DFT results

| formula | symmetry | theory | remark | energy of mixing from Ba2SrFeO6 and Ca2SrFeO6 in the I4/m structure [meV/atom] |
|---|---|---|---|---|
| BaCaSrFeO6 | I-4 | r2SCAN meta-GGA | doubtful | 27.32 |